- BaBi2O4 (R-3m): vdW-DF2 lowest optical phonon at the zone centre (negative if imaginary) 44.39 cm⁻¹